{"compound": "non-crystalline Ta0.38Al0.36Ti0.26O2.01", "method": "r2SCAN+rVV10", "remark": "a learned potential made the glass; this method failed its lab check; its conductivities tend to be low", "Allen–Feldman κ at 100 K [W m-1 K-1]": 0.386, "Allen–Feldman κ at 150 K [W m-1 K-1]": 0.558, "Allen–Feldman κ at 200 K [W m-1 K-1]": 0.687, "Allen–Feldman κ at 250 K [W m-1 K-1]": 0.783, "Allen–Feldman κ at 400 K [W m-1 K-1]": 0.949, "Allen–Feldman κ at 500 K [W m-1 K-1]": 1.00}
{"compound": "non-crystalline Al0.67Li0.2Ti0.13O1.365", "method": "r2SCAN+rVV10", "remark": "a learned potential made the glass; this method failed its lab check; its conductivities tend to be low", "Allen–Feldman κ at 600 K [W m-1 K-1]": 1.70}
{"compound": "amorphous Hf57Ba43 oxide", "method": "r2SCAN+rVV10", "remark": "a learned potential made the glass; this method failed its lab check; its conductivities tend to be low", "Allen–Feldman κ at 600 K [W m-1 K-1]": 0.640}
{"compound": "non-crystalline Si0.12As0.17Sb0.27Se0.44", "method": "r2SCAN+rVV10", "remark": "a learned potential made the glass; this method failed its lab check; its conductivities tend to be low", "Allen–Feldman κ at 100 K [W m-1 K-1]": 0.127, "Allen–Feldman κ at 150 K [W m-1 K-1]": 0.134, "Allen–Feldman κ at 200 K [W m-1 K-1]": 0.138, "Allen–Feldman κ at 250 K [W m-1 K-1]": 0.139, "Allen–Feldman κ at 400 K [W m-1 K-1]": 0.141, "Allen–Feldman κ at 500 K [W m-1 K-1]": 0.142}
{"compound": "non-crystalline Al0.38Hf0.36La0.26O1.68", "method": "r2SCAN+rVV10", "remark": "a learned potential made the glass; this method failed its lab check; its conductivities tend to be low", "Allen–Feldman κ at 600 K [W m-1 K-1]": 0.899}
{"compound": "a-(SiO2)0.777(MgO)0.16(Y2O3)0.064", "method": "r2SCAN+rVV10", "remark": "a learned potential made the glass; this method failed its lab check; its conductivities tend to be low", "Allen–Feldman κ at 100 K [W m-1 K-1]": 0.430, "Allen–Feldman κ at 150 K [W m-1 K-1]": 0.601, "Allen–Feldman κ at 200 K [W m-1 K-1]": 0.719, "Allen–Feldman κ at 250 K [W m-1 K-1]": 0.803, "Allen–Feldman κ at 400 K [W m-1 K-1]": 0.952, "Allen–Feldman κ at 500 K [W m-1 K-1]": 1.01}
{"compound": "non-crystalline Si–Te (30 at.% Si and 70 at.% Te)", "method": "r2SCAN+rVV10", "remark": "a learned potential made the glass; this method failed its lab check; its conductivities tend to be low", "Allen–Feldman κ at 600 K [W m-1 K-1]": 0.113}
{"compound": "non-crystalline Zr0.48Ta0.25Si0.16Y0.11O2.07", "method": "r2SCAN+rVV10", "remark": "a learned potential made the glass; this method failed its lab check; its conductivities tend to be low", "Allen–Feldman κ at 100 K [W m-1 K-1]": 0.409, "Allen–Feldman κ at 150 K [W m-1 K-1]": 0.568, "Allen–Feldman κ at 200 K [W m-1 K-1]": 0.682, "Allen–Feldman κ at 250 K [W m-1 K-1]": 0.764, "Allen–Feldman κ at 400 K [W m-1 K-1]": 0.898, "Allen–Feldman κ at 500 K [W m-1 K-1]": 0.941}